{"compound": "tetragonal EuRhAl4SiGe", "space_group": "I4/mmm, tetragonal", "method": "DFT (PBEsol)", "density of electronic states g(E) within roughly 0.4 eV on either side of the Fermi level [states/eV per atom]": 0.621, "spin polarisation in the vicinity of the Fermi level [%]": 62.33, "largest atomic spin magnetic moment [μ_B]": 6.511, "energy of mixing ΔE_mix (reference states: EuRhAl4Si2 and EuRhAl4Ge2, both in space group P4/mmm) [meV atom⁻¹]": 0.997}